Computed values

[r2SCAN] Cu in Fm-3m, cubic, cleavage along a (100) plane doped with Zn at Cu sites, zinc sheet concentration 3.92/nm², equivalent to 1 in every 4 primitive planar cells, neutral supercell, split at an interlayer distance of 1.79 Å (remark: this method missed its lab check): change in the relaxed work of separation per Zn atom (its segregation energy from the crystal to the new surface, negative if it embrittles) = -0.29 eV, relative change in the relaxed work of separation (from the pure crystal's) = -5.2 %